Calculated properties

tetragonal SnGaAu₂Ba (space group No. 129) by DFT (r2SCAN) -> nearest neighbours (Au–Ga) 2.65 Å, nearest neighbours (Au–Sn) 2.79 Å, nearest neighbours (Ba–Ga) 3.57 Å